Simulation summary

compound  symmetry  theory  remark  mean electron mass [m_e]
KAgTiF₆  P312  rSCAN  doubtful  7.06